trigonal PdCo2PtIn2 (P3m1) was studied in LDA (remark: doubtful: the cells may differ in a second way, such as a distortion that only some of them made, so their differences needn't come from the stated change), where its magnetization M equals 0.3 μB per atom.
Within B1WC, PrBr3 (Cmcm) is found to have a magnetization M of 0.5 μB per atom.
Within SCAN+rVV10, triclinic Cu3P2O8 (P-1) (remark: not the ground state) is found to have a magnetization M of 0.2 μB per atom.
Within r2SCAN, tetragonal Mn4Co3Pd (P4/mmm) is found to have a magnetization M of 2.2 μB per atom.
tetragonal TaMn2Ga (P4/mmm) was studied in rMS-RPBEl, where its magnetization M equals 0.5 μB per atom.
Within PBEsol, rhombohedral Bi2RuAlO6 (R-3m) (on the lattice of Bi2RuFeO6) is found to have a magnetization M of 0.1 μB per atom.
orthorhombic TaMnIrNi (Pmmm) was studied in HSE06, where its magnetization M equals 0.7 μB per atom.
Within HSE06, hexagonal GdCu2Al3 (P6/mmm) is found to have a magnetization M of 1.2 μB per atom.
γ′-TiCo3 (+0.75% uniaxial strain along [111]) was studied in PBEsol+SOC, where its magnetization M equals 0.6 μB per atom.
Within LDA, cubic Mn4N (Pm-3m) (+1.6% uniaxial strain along [111]) is found to have a magnetization M of 0.3 μB per atom. In the lab, unstrained Mn4N (ε, Pm-3m) shows a saturation moment per atom of 0.23 μB (extrapolated to 0 K).
hexagonal Mn3Sn (P63/mmc) was studied in r2SCAN+rVV10, where its magnetization M equals 2.8 μB per atom.
orthorhombic Ir3Co13 (Cmm2) was studied in r2SCAN, where its magnetization M equals 1.5 μB per atom.
tetragonal ZnMn4Se2Te3 (I-4m2) was studied in HSE06, where its magnetization M equals 2.0 μB per atom.
HfFe2B2 (I4/mmm) was studied in mBEEF, where its magnetization M equals 0.0 μB per atom.
Within SCAN+rVV10, Fe3Ge (Pm-3m) (+1% uniaxial strain along [001]) is found to have a magnetization M of 1.9 μB per atom. In the lab, unstrained Fe3Ge (cubic L1_2 (ε1), Pm-3m) shows a saturation moment per atom of 1.65 μB (0 K).
tetragonal FeMoS4Cl (P4/nmm) was studied in HSE06, where its magnetization M equals 0.0 μB per atom.
Within r2SCAN, orthorhombic Co5Au (Cmmm) is found to have a magnetization M of 1.5 μB per atom.
rhombohedral Ge2MnTe4 (R-3m) (+0.5% biaxial strain in the (0001) plane) was studied in rev-vdW-DF2, where its magnetization M equals 0.4 μB per atom.
Within OFR2, tetragonal CrCo2Ge (P4/mmm) (-0.8% biaxial strain in the (110) plane) is found to have a magnetization M of 1.0 μB per atom.
orthorhombic Mn2B2Ge (Cmmm) was studied in r2SCAN-L, where its magnetization M equals 0.3 μB per atom.
Within mBEEF, orthorhombic FePt5 (Cmmm) is found to have a magnetization M of 0.8 μB per atom.
CoPd2 (Immm) (+2.25% biaxial strain in the (001) plane) was studied in r2SCAN, where its magnetization M equals 0.9 μB per atom.
Within PBEsol+U, MgMnMo2O8 (P2) (+0.5% biaxial strain in the (010) plane) is found to have a magnetization M of 0.4 μB per atom.
Within r2SCAN+rVV10, tetragonal TiFe2Zn (P4/mmm) (on the lattice of TiFe2Cd) (remark: doubtful) is found to have a magnetization M of 1.0 μB per atom.
Within r2SCAN, MnFePtNi9 (P4mm) is found to have a magnetization M of 1.1 μB per atom.
Within PBEsol, orthorhombic MnCr6Al6 (Immm) (on the lattice of MnCr6Ga6) (remark: doubtful) is found to have a magnetization M of 0.3 μB per atom.
triclinic C6H12CuN2O8 (P-1) was studied in r2SCAN, where its magnetization M equals 0.0 μB per atom.
CoPtNi2Ge2 (P4mm) (on the lattice of PdPtNi2Ge2) was studied in vdW-DF2, where its magnetization M equals 0.1 μB per atom.
Within r2SCAN, Ca2MnBiO6 (C2/m) (-1.6% uniaxial strain along [010]) is found to have a magnetization M of 0.3 μB per atom.
rhombohedral RaMoF6 (R-3m) (+2% biaxial strain in the (11-20) plane) was studied in PBEsol, where its magnetization M equals 0.2 μB per atom.
Within r2SCAN, Pd2PtCo5 (Cmmm) is found to have a magnetization M of 1.4 μB per atom.
Within HSE06, tetragonal Co3Pd5 (P4/mmm) (-1.5% biaxial strain in the (001) plane) is found to have a magnetization M of 1.0 μB per atom.